Computed values

r²SCAN predicts that Co2YGe2 (space group I4/mmm) has a phonon free energy F_ph(50 K) of 35 meV atom⁻¹, a phonon free energy F_ph(100 K) of 32 meV atom⁻¹, a phonon free energy F_ph(200 K) of 16 meV atom⁻¹, a phonon free energy F_ph(298 K) of -10 meV atom⁻¹, a phonon free energy F_ph(600 K) of -134 meV atom⁻¹ and a phonon free energy F_ph(1000 K) of -357 meV atom⁻¹.
r²SCAN+U gives FeMg2SbO6 (space group R3) a phonon free energy F_ph(50 K) of 73 meV atom⁻¹, a phonon free energy F_ph(100 K) of 72 meV atom⁻¹, a phonon free energy F_ph(200 K) of 66 meV atom⁻¹, a phonon free energy F_ph(298 K) of 54 meV atom⁻¹, a phonon free energy F_ph(600 K) of -19 meV atom⁻¹ and a phonon free energy F_ph(1000 K) of -172 meV atom⁻¹.
r²SCAN predicts that MgBa2H6 (space group P-3m1) has a phonon free energy F_ph(50 K) of 111 meV atom⁻¹, a phonon free energy F_ph(100 K) of 109 meV atom⁻¹, a phonon free energy F_ph(200 K) of 100 meV atom⁻¹, a phonon free energy F_ph(298 K) of 87 meV atom⁻¹, a phonon free energy F_ph(600 K) of 19 meV atom⁻¹ and a phonon free energy F_ph(1000 K) of -119 meV atom⁻¹.
r²SCAN+rVV10 gives CuAu-I In0.5Al0.5As a phonon free energy F_ph(50 K) of 35 meV atom⁻¹, a phonon free energy F_ph(100 K) of 31 meV atom⁻¹, a phonon free energy F_ph(200 K) of 13 meV atom⁻¹, a phonon free energy F_ph(298 K) of -16 meV atom⁻¹, a phonon free energy F_ph(600 K) of -146 meV atom⁻¹ and a phonon free energy F_ph(1000 K) of -378 meV atom⁻¹.
r²SCAN+U predicts that Fe2Sr3O4Cl2 (space group I4/mmm) has a phonon free energy F_ph(50 K) of 43 meV atom⁻¹, a phonon free energy F_ph(100 K) of 40 meV atom⁻¹, a phonon free energy F_ph(200 K) of 26 meV atom⁻¹, a phonon free energy F_ph(298 K) of 2 meV atom⁻¹, a phonon free energy F_ph(600 K) of -113 meV atom⁻¹ and a phonon free energy F_ph(1000 K) of -324 meV atom⁻¹.
r²SCAN predicts that CrInMnS4 (space group Imma) has a phonon free energy F_ph(50 K) of 40 meV atom⁻¹, a phonon free energy F_ph(100 K) of 38 meV atom⁻¹, a phonon free energy F_ph(200 K) of 23 meV atom⁻¹, a phonon free energy F_ph(298 K) of -1 meV atom⁻¹, a phonon free energy F_ph(600 K) of -116 meV atom⁻¹ and a phonon free energy F_ph(1000 K) of -328 meV atom⁻¹.
r²SCAN gives SrMn2As2 (space group I4/mmm) a phonon free energy F_ph(50 K) of 27 meV atom⁻¹, a phonon free energy F_ph(100 K) of 22 meV atom⁻¹, a phonon free energy F_ph(200 K) of 0.0 meV atom⁻¹, a phonon free energy F_ph(298 K) of -33 meV atom⁻¹, a phonon free energy F_ph(600 K) of -178 meV atom⁻¹ and a phonon free energy F_ph(1000 K) of -431 meV atom⁻¹.
r²SCAN+U predicts that CoNi3F8 (space group C222) has a phonon free energy F_ph(50 K) of 52 meV atom⁻¹, a phonon free energy F_ph(100 K) of 51 meV atom⁻¹, a phonon free energy F_ph(200 K) of 40 meV atom⁻¹, a phonon free energy F_ph(298 K) of 21 meV atom⁻¹, a phonon free energy F_ph(600 K) of -76 meV atom⁻¹ and a phonon free energy F_ph(1000 K) of -262 meV atom⁻¹.
r²SCAN+rVV10 predicts that La4N2Te2Se (space group C2/m) has a phonon free energy F_ph(50 K) of 32 meV atom⁻¹, a phonon free energy F_ph(100 K) of 27 meV atom⁻¹, a phonon free energy F_ph(200 K) of 5 meV atom⁻¹, a phonon free energy F_ph(298 K) of -28 meV atom⁻¹, a phonon free energy F_ph(600 K) of -170 meV atom⁻¹ and a phonon free energy F_ph(1000 K) of -417 meV atom⁻¹.
r²SCAN+rVV10 gives CdHg2TeSe2 (space group Cmc21) a phonon free energy F_ph(50 K) of 16 meV atom⁻¹, a phonon free energy F_ph(100 K) of 5 meV atom⁻¹, a phonon free energy F_ph(200 K) of -30 meV atom⁻¹, a phonon free energy F_ph(298 K) of -76 meV atom⁻¹, a phonon free energy F_ph(600 K) of -264 meV atom⁻¹ and a phonon free energy F_ph(1000 K) of -573 meV atom⁻¹.
r²SCAN gives SrHo2S4 (space group Pnma) a phonon free energy F_ph(50 K) of 32 meV atom⁻¹, a phonon free energy F_ph(100 K) of 28 meV atom⁻¹, a phonon free energy F_ph(200 K) of 10 meV atom⁻¹, a phonon free energy F_ph(298 K) of -20 meV atom⁻¹, a phonon free energy F_ph(600 K) of -152 meV atom⁻¹ and a phonon free energy F_ph(1000 K) of -388 meV atom⁻¹.
r²SCAN predicts that ScCuS2 (space group Pnma) has a phonon free energy F_ph(50 K) of 38 meV atom⁻¹, a phonon free energy F_ph(100 K) of 35 meV atom⁻¹, a phonon free energy F_ph(200 K) of 19 meV atom⁻¹, a phonon free energy F_ph(298 K) of -7 meV atom⁻¹, a phonon free energy F_ph(600 K) of -128 meV atom⁻¹ and a phonon free energy F_ph(1000 K) of -348 meV atom⁻¹.
r²SCAN+rVV10 gives PtGe2Te2S2 (space group C2/m) a phonon free energy F_ph(50 K) of 31 meV atom⁻¹, a phonon free energy F_ph(100 K) of 26 meV atom⁻¹, a phonon free energy F_ph(200 K) of 7 meV atom⁻¹, a phonon free energy F_ph(298 K) of -24 meV atom⁻¹, a phonon free energy F_ph(600 K) of -161 meV atom⁻¹ and a phonon free energy F_ph(1000 K) of -401 meV atom⁻¹.
r²SCAN predicts that HfFe2Ge (space group Fm-3m) has a phonon free energy F_ph(50 K) of 38 meV atom⁻¹, a phonon free energy F_ph(100 K) of 36 meV atom⁻¹, a phonon free energy F_ph(200 K) of 23 meV atom⁻¹, a phonon free energy F_ph(298 K) of 0.0 meV atom⁻¹, a phonon free energy F_ph(600 K) of -115 meV atom⁻¹ and a phonon free energy F_ph(1000 K) of -325 meV atom⁻¹.
r²SCAN gives zinc blende Ge0.5Si0.5 a phonon free energy F_ph(50 K) of 49 meV atom⁻¹, a phonon free energy F_ph(100 K) of 47 meV atom⁻¹, a phonon free energy F_ph(200 K) of 35 meV atom⁻¹, a phonon free energy F_ph(298 K) of 13 meV atom⁻¹, a phonon free energy F_ph(600 K) of -91 meV atom⁻¹ and a phonon free energy F_ph(1000 K) of -287 meV atom⁻¹.
r²SCAN+rVV10 predicts that Cd2MgSe3 (space group Imm2) has a phonon free energy F_ph(50 K) of 26 meV atom⁻¹, a phonon free energy F_ph(100 K) of 20 meV atom⁻¹, a phonon free energy F_ph(200 K) of -5 meV atom⁻¹, a phonon free energy F_ph(298 K) of -41 meV atom⁻¹, a phonon free energy F_ph(600 K) of -195 meV atom⁻¹ and a phonon free energy F_ph(1000 K) of -458 meV atom⁻¹.
r²SCAN+rVV10 predicts that β-cuprous iodide (space group P-3m1) has a phonon free energy F_ph(50 K) of 16 meV atom⁻¹, a phonon free energy F_ph(100 K) of 7 meV atom⁻¹, a phonon free energy F_ph(200 K) of -25 meV atom⁻¹, a phonon free energy F_ph(298 K) of -68 meV atom⁻¹, a phonon free energy F_ph(600 K) of -247 meV atom⁻¹ and a phonon free energy F_ph(1000 K) of -545 meV atom⁻¹.
r²SCAN gives CaGeSiO5 (space group C2/c) a phonon free energy F_ph(50 K) of 85 meV atom⁻¹, a phonon free energy F_ph(100 K) of 84 meV atom⁻¹, a phonon free energy F_ph(200 K) of 78 meV atom⁻¹, a phonon free energy F_ph(298 K) of 66 meV atom⁻¹, a phonon free energy F_ph(600 K) of -4 meV atom⁻¹ and a phonon free energy F_ph(1000 K) of -149 meV atom⁻¹.
r²SCAN predicts that Pt2Al3 (space group P-3m1) has a phonon free energy F_ph(50 K) of 39 meV atom⁻¹, a phonon free energy F_ph(100 K) of 36 meV atom⁻¹, a phonon free energy F_ph(200 K) of 21 meV atom⁻¹, a phonon free energy F_ph(298 K) of -5 meV atom⁻¹, a phonon free energy F_ph(600 K) of -124 meV atom⁻¹ and a phonon free energy F_ph(1000 K) of -341 meV atom⁻¹.
r²SCAN predicts that monoclinic double perovskite barium neodymium niobate (space group C2/m) has a phonon free energy F_ph(50 K) of 49 meV atom⁻¹, a phonon free energy F_ph(100 K) of 46 meV atom⁻¹, a phonon free energy F_ph(200 K) of 31 meV atom⁻¹, a phonon free energy F_ph(298 K) of 6 meV atom⁻¹, a phonon free energy F_ph(600 K) of -107 meV atom⁻¹ and a phonon free energy F_ph(1000 K) of -314 meV atom⁻¹.
r²SCAN+rVV10 predicts that Bi2Te3 (dibismuth tritelluride) (space group R3m) has a phonon free energy F_ph(50 K) of 13 meV atom⁻¹, a phonon free energy F_ph(100 K) of 3 meV atom⁻¹, a phonon free energy F_ph(200 K) of -32 meV atom⁻¹, a phonon free energy F_ph(298 K) of -78 meV atom⁻¹, a phonon free energy F_ph(600 K) of -267 meV atom⁻¹ and a phonon free energy F_ph(1000 K) of -578 meV atom⁻¹.
r²SCAN predicts that TlPTeO5 (space group P-1) has a phonon free energy F_ph(50 K) of 73 meV atom⁻¹, a phonon free energy F_ph(100 K) of 69 meV atom⁻¹, a phonon free energy F_ph(200 K) of 55 meV atom⁻¹, a phonon free energy F_ph(298 K) of 33 meV atom⁻¹, a phonon free energy F_ph(600 K) of -67 meV atom⁻¹ and a phonon free energy F_ph(1000 K) of -254 meV atom⁻¹.
r²SCAN+rVV10 predicts that beta-GaS (space group P63/mmc) has a phonon free energy F_ph(50 K) of 41 meV atom⁻¹, a phonon free energy F_ph(100 K) of 38 meV atom⁻¹, a phonon free energy F_ph(200 K) of 22 meV atom⁻¹, a phonon free energy F_ph(298 K) of -3 meV atom⁻¹, a phonon free energy F_ph(600 K) of -121 meV atom⁻¹ and a phonon free energy F_ph(1000 K) of -336 meV atom⁻¹.
r²SCAN predicts that ordered K1.5Na0.5ThO3 (space group C2/c) has a phonon free energy F_ph(50 K) of 42 meV atom⁻¹, a phonon free energy F_ph(100 K) of 39 meV atom⁻¹, a phonon free energy F_ph(200 K) of 24 meV atom⁻¹, a phonon free energy F_ph(298 K) of -1 meV atom⁻¹, a phonon free energy F_ph(600 K) of -118 meV atom⁻¹ and a phonon free energy F_ph(1000 K) of -332 meV atom⁻¹.